Calculated properties

At the PET-OMat-S (machine-learned potential) level, SnGe4Te5 (No. 8) (+1.2% biaxial strain parallel to (001)) shows an average volume per atom of 29.8 Å^3/atom.